Simulation summary

Task: estimate the HSEsol result for tetragonal AgBS2 (space group P-4m2, #115).
Answer: calculated minimum direct band gap 2.22 eV, ρ_calc 4.83 g/cm3 and energy above the lowest-energy combination of other phases 93 meV/atom

Q: What does HSE06 give for orthorhombic LaNi5P3 (space group Cmcm, #63)?
A: The calculated electronic band gap is 0.00 eV.